{"compound": "Al7BN8", "space_group": "Cm", "system": "Er on Al's site, an ordered alloy, on the 4b site with 4 N neighbours at a mean 1.90 Å", "method": "DFT-r2SCAN", "remark": "this charge state isn't settled", "closest erbium–nitrogen distance, charge state +3 [angstrom]": 2.13, "distance of the Er atom from the lattice site, charge +3 [angstrom]": 0.33, "closest erbium–nitrogen distance, charge state -2 [angstrom]": 2.16, "distance of the Er atom from the lattice site, charge -2 [angstrom]": 0.17}